Simulation summary

formula; symmetry; system; functional; result
Li2MnF4; P4122; -; HSE06, on the structure from r2SCAN+U; optical permittivity ε_opt 2.05
CsRbAl6Ge2Sb4; Pmn21; -; DFT-HSE06; "computed direct gap Eg^dir 1.27 eV; computed E_gap with SO coupling 1.22 eV; mass per unit volume 4.35 g/cm3; signed distance to the hull of all other phases (positive above) 30 meV atom⁻¹"
Zr2Co2SnTe; P-4m2; -; r2SCAN+rVV10; "mass per unit volume 8.18 g/cm3; signed distance to the hull of all other phases (positive above) -28 meV atom⁻¹; E_coh 5.32 eV per atom"
ZnGa2SiAs4(102) surface; I-42m; -; DFT-r2SCAN; E_vac − E_VBM 5.22 eV
wurtzite ZnS(11-20) surface; -; -; DFT-r2SCAN; surface energy γ 0.50 J/m²
Ca4IrIn; C2/c; -; DFT-r2SCAN; "imaginary part of the interband dielectric function averaged over 800–2500 nm 36.9; volume-normalized absorption cross-section of a small spherical particle in water, averaged over λ = 700–1350 nm 6.3 μm² per μm³; volume-normalized absorption cross-section of a small spherical particle in water, averaged over λ = 400–700 nm 30.9 μm² per μm³"
Cs2PbGe; R3; -; DFT-r2SCAN; ΔEf -0.35 eV per atom
Y3MgAs3Te; I-43m; -; DFT-HSE06; computed direct gap Eg^dir 0.19 eV
DyInO3; R-3; temperature: 300; Boltzmann equation in r2SCAN; "directionally averaged lattice thermal conductivity κL at 300 K from the r2SCAN phonon BTE 9.71 W/m·K; κ_lat along the lowest-conductivity axis (T = 300 K, r²SCAN) 9.30 W/m·K; lattice thermal conductivity anisotropy ratio κ_max/κ_min at 300 K (BTE, r2SCAN) 1.07; mean phonon Γ/ω at 300 K (r2SCAN BTE) 2.10 %; Wigner coherence term as a fraction of the total lattice thermal conductivity at 300 K (r2SCAN, Boltzmann transport) 3.00 %"
Nb2CuZn3Ga2; Fmmm; -; DFT-r2SCAN; ΔEf -0.28 eV per atom
Pt3Te; I4/mmm; -; r2SCAN+D4; ΔEf -0.11 eV per atom
Cu7Ag; Fm-3m; -; DFT-r2SCAN; B0 152 GPa